PBEsol run on Zr2ZnIn (P4/mmm) finished: elastic constant C13 = 87.76 GPa, elastic constant C33 = 148.8 GPa, elastic constant C44 = 77.05 GPa, Poisson's ratio (Hill average) = 0.312, longitudinal speed of sound in a polycrystal = 4.669 km/s, transverse speed of sound in a polycrystal = 2.440 km/s
r²SCAN run on Ti2Cu3Si (P6_3/mmc) finished: elastic constant C13 = 90.94 GPa, elastic constant C33 = 294.3 GPa, elastic constant C44 = 90.71 GPa, largest spin moment on one atom = 1.095 μB, Poisson's ratio (Hill average) = 0.254, longitudinal speed of sound in a polycrystal = 6.600 km/s
PBEsol run on Mn4CoTe6 (R-3) finished: elastic constant C13 = 30.43 GPa, elastic constant C33 = 76.07 GPa, elastic constant C44 = 45.78 GPa, highest zone-centre vibration of the computed cell = 227.1 cm⁻¹, largest spin moment on one atom = 3.184 μB, energy of mixing from Co5Te6 and Mn5Te6 in the R-3 structure = 15.79 meV/atom
PBEsol run on TaSnSe2 (P-6m2) finished: elastic constant C13 = 27.10 GPa, elastic constant C33 = 172.9 GPa, elastic constant C44 = 5.35 GPa, Poisson's ratio (Hill average) = 0.345
PBEsol run on ordered Mg0.4Cd0.2Zn0.4Se (I-4m2) finished: elastic constant C13 = 46.90 GPa, elastic constant C33 = 72.16 GPa, elastic constant C44 = 25.98 GPa, Poisson's ratio (Hill average) = 0.343, longitudinal speed of sound in a polycrystal = 4.188 km/s, transverse speed of sound in a polycrystal = 2.046 km/s
PBEsol run on KLi2As (R-3m) finished: elastic constant C13 = 0.66 GPa, elastic constant C33 = 30.64 GPa, elastic constant C44 = 6.45 GPa, Poisson's ratio (Hill average) = 0.198
PBEsol run on Fe2Sb3 (R-3c) finished: elastic constant C13 = 93.79 GPa, elastic constant C33 = 164.9 GPa, elastic constant C44 = 98.03 GPa, largest spin moment on one atom = 0.517 μB, Poisson's ratio (Hill average) = 0.334, longitudinal speed of sound in a polycrystal = 4.578 km/s
PBEsol+D3 run on CsIF (I4/mmm) finished: elastic constant C13 = 13.88 GPa, elastic constant C33 = 65.08 GPa, elastic constant C44 = 2.22 GPa, Poisson's ratio (Hill average) = 0.359, longitudinal speed of sound in a polycrystal = 2.448 km/s, transverse speed of sound in a polycrystal = 1.149 km/s
PBEsol run on TiPd3Zn2 (P4/mmm) finished: elastic constant C13 = 154.0 GPa, elastic constant C33 = 208.5 GPa, elastic constant C44 = 94.12 GPa, largest spin moment on one atom = 0.219 μB, Poisson's ratio (Hill average) = 0.340, longitudinal speed of sound in a polycrystal = 5.059 km/s
PBEsol run on FeCo9 (P-6m2) finished: elastic constant C13 = 117.5 GPa, elastic constant C33 = 440.1 GPa, elastic constant C44 = 86.38 GPa, largest spin moment on one atom = 2.194 μB, Poisson's ratio (Hill average) = 0.305
PBEsol run on RaCoO6At (P312) finished: elastic constant C13 = 54.48 GPa, elastic constant C33 = 120.6 GPa, elastic constant C44 = 33.72 GPa, Poisson's ratio (Hill average) = 0.321, longitudinal speed of sound in a polycrystal = 4.533 km/s, transverse speed of sound in a polycrystal = 2.330 km/s
PBEsol run on MnIr3 (P6_3/mmc) (remark: not the ground state) finished: elastic constant C13 = 190.5 GPa, elastic constant C33 = 590.6 GPa, elastic constant C44 = 123.5 GPa, largest spin moment on one atom = 1.922 μB, Poisson's ratio (Hill average) = 0.279, longitudinal speed of sound in a polycrystal = 5.240 km/s
PBEsol run on ordered In0.2Al0.8P0.8As0.2 (R3m) finished: elastic constant C13 = 43.35 GPa, elastic constant C33 = 152.5 GPa, elastic constant C44 = 36.07 GPa, Poisson's ratio (Hill average) = 0.279, Vickers hardness (empirical estimate) = 6.210 GPa, longitudinal speed of sound in a polycrystal = 6.470 km/s
PBEsol run on Y2Fe3Al (P6_3/mmc) finished: elastic constant C13 = 70.20 GPa, elastic constant C33 = 187.7 GPa, elastic constant C44 = 33.90 GPa, largest spin moment on one atom = 1.602 μB, Poisson's ratio (Hill average) = 0.319, longitudinal speed of sound in a polycrystal = 5.130 km/s
PBEsol run on ordered Mg0.2Zn0.8S0.8Te0.2 (R3m) finished: elastic constant C13 = 40.27 GPa, elastic constant C33 = 119.6 GPa, elastic constant C44 = 21.85 GPa, Poisson's ratio (Hill average) = 0.319, longitudinal speed of sound in a polycrystal = 4.934 km/s, transverse speed of sound in a polycrystal = 2.545 km/s
PBEsol run on ScMnGe (I4/mmm) finished: elastic constant C13 = 75.82 GPa, elastic constant C33 = 194.2 GPa, elastic constant C44 = 66.55 GPa, largest spin moment on one atom = 1.886 μB, Poisson's ratio (Hill average) = 0.254, longitudinal speed of sound in a polycrystal = 5.852 km/s
r²SCAN run on ScMnPb (P4/nmm) finished: elastic constant C13 = 34.41 GPa, elastic constant C33 = 145.0 GPa, elastic constant C44 = 35.05 GPa, largest spin moment on one atom = 4.151 μB, Poisson's ratio (Hill average) = 0.246, longitudinal speed of sound in a polycrystal = 4.097 km/s
PBEsol run on Zr3Fe2Rh (P4/mmm) finished: elastic constant C13 = 125.2 GPa, elastic constant C33 = 255.1 GPa, elastic constant C44 = 41.06 GPa, largest spin moment on one atom = 0.782 μB, Poisson's ratio (Hill average) = 0.359, longitudinal speed of sound in a polycrystal = 5.290 km/s
PBEsol run on ZrGeO4 (zirconium orthogermanate) (I4_1/amd) finished: elastic constant C13 = 142.4 GPa, elastic constant C33 = 436.3 GPa, elastic constant C44 = 85.93 GPa, Poisson's ratio (Hill average) = 0.319, longitudinal speed of sound in a polycrystal = 7.690 km/s, transverse speed of sound in a polycrystal = 3.964 km/s
PBEsol run on ordered Mg0.2Cd0.8Se (I-4) finished: elastic constant C13 = 45.11 GPa, elastic constant C33 = 62.48 GPa, elastic constant C44 = 22.18 GPa, Poisson's ratio (Hill average) = 0.364, longitudinal speed of sound in a polycrystal = 3.698 km/s, transverse speed of sound in a polycrystal = 1.710 km/s
rVV10 run on BaBi2O4 (R-3m) finished: elastic constant C13 = 35.00 GPa, elastic constant C33 = 71.87 GPa, elastic constant C44 = 11.43 GPa, Poisson's ratio (Hill average) = 0.402
PBEsol run on Co4Pt2Cu (R-3m) finished: elastic constant C13 = 130.7 GPa, elastic constant C33 = 391.3 GPa, elastic constant C44 = 92.25 GPa, largest spin moment on one atom = 1.815 μB, Poisson's ratio (Hill average) = 0.292, longitudinal speed of sound in a polycrystal = 5.351 km/s
PBEsol run on Fe3Co2Pt7Ni2 (P4/mmm) finished: elastic constant C13 = 182.6 GPa, elastic constant C33 = 343.8 GPa, elastic constant C44 = 136.5 GPa, largest spin moment on one atom = 2.891 μB, Poisson's ratio (Hill average) = 0.296
PBEsol run on ordered Mg0.5Cd0.5Se0.75Te0.25 (R3m) finished: elastic constant C13 = 31.33 GPa, elastic constant C33 = 70.80 GPa, elastic constant C44 = 12.10 GPa, Poisson's ratio (Hill average) = 0.358, longitudinal speed of sound in a polycrystal = 3.745 km/s, transverse speed of sound in a polycrystal = 1.763 km/s